First-principles data

| Formula | Symmetry | Theory | Result |
|---|---|---|---|
| Ca3MgGe2Te2O14 | C2/m | HSE | net spin moment 0.00 Bohr magnetons per atom |
| rhombohedral Be5Se4S | R3m, No. 160 | r²SCAN+rVV10 | V/N 16.5 A^3/atom |
| (100) orthorhombic In4Sb3P surface | Pmm2, No. 25 | r²SCAN+rVV10 | surface formation energy 0.58 J m⁻² |
| (011) orthorhombic Ba3MgTe2S3 surface | Imm2, No. 44 | r²SCAN+rVV10 | surface formation energy 0.53 J m⁻² |